Calculated properties

(001) rubidium permanganate surface (space group Pnma), film thickness 7.6 Å by HSE06 => CBM depth below vacuum 4.84 eV
KBr3 (space group R-3m), (11-20) surface, 10.6 Å film by HISS => CBM depth below vacuum 3.80 eV
Pb3S2I2, (110) surface slab, approximately 12 Å thick, indexed in the ordered unit cell, with Sn on the outermost Pb sites by r2SCAN => CBM depth below vacuum 3.66 eV
GeSiO4 (space group Pc), (010) surface, 21.2 Å film by r2SCAN => CBM depth below vacuum 4.80 eV
(001) Ba2CuP2O8 surface (space group C2/m), film thickness 6.6 Å by r2SCAN (remark: not the ground state) => CBM depth below vacuum 4.02 eV
CuAsO2 (space group P-1), nanosheet, layer count 3 by rVV10 => CBM depth below vacuum 3.30 eV
NbS2Br2, Te_Br defect in a sheet, 1 of 12 replaced by WC => CBM depth below vacuum 5.14 eV
HfSn4S9Se, neutral V_S defect (site 2 of 9) in a sheet, calculated in a cell of 30 atoms by optB88-vdW (remark: doubtful) => CBM depth below vacuum 5.37 eV
(010) LuH2O2Cl surface (space group P21/m), film thickness 3.5 Å by PBEsol => CBM depth below vacuum 1.91 eV
TiSn2S2Se4 (space group C2/m), sheet, 2 layers by HISS => CBM depth below vacuum 5.52 eV
(010) BeZnTe2 surface (space group Pna21), film thickness 16.5 Å by r2SCAN => CBM depth below vacuum 3.07 eV
(010) beta-rubidium silanide surface, film thickness 13.4 Å by r2SCAN => CBM depth below vacuum 1.50 eV
RbNaMgO2, (001) surface slab, approximately 9 Å thick, indexed in the ordered unit cell, with Cs on the outermost Rb sites by PBEsol => CBM depth below vacuum 1.58 eV
RbSnCl3 (space group P21/m), (100) surface, 16.5 Å film by r2SCAN => CBM depth below vacuum 2.53 eV
tetragonal Na3SbS4 (space group P-421c), (001) surface, 10.8 Å film by r2SCAN => CBM depth below vacuum 3.89 eV
(11-20) HgZn3STe3 surface (space group P3m1), film thickness 4.2 Å by r2SCAN => CBM depth below vacuum 3.12 eV
(001) ordered Si0.5Sn0.5 surface (space group I213), hydrogen-terminated film, 7.1 Å thick by r2SCAN => CBM depth below vacuum 3.92 eV
YbVO4 (space group I41/amd), (100) surface, 10.5 Å film by r2SCAN (remark: doubtful) => CBM depth below vacuum 7.04 eV
BiSbSeTe2 (space group R-3m), nanosheet, 1-layer by rev-vdW-DF2 (remark: doubtful) => CBM depth below vacuum 4.61 eV
(100) K2NiF4-type strontium orthotitanate surface, film thickness 5.8 Å by r2SCAN+SOC => CBM depth below vacuum 1.69 eV
(010) ordered Hg0.4Zn0.6Te surface (space group Cm), film thickness 6.6 Å by HSEsol => CBM depth below vacuum 3.65 eV
(100) Tl2MnSnTe4 surface (space group I-42m), film thickness 4.2 Å by HSE06 (remark: not the ground state) => CBM depth below vacuum 4.29 eV
(100) Li2RaSiS4 surface (space group I-42m), film thickness 16.5 Å by r2SCAN => CBM depth below vacuum 2.99 eV
(010) RbHgF2Br surface (space group P21/m), film thickness 9.7 Å by HSE06 => CBM depth below vacuum 3.34 eV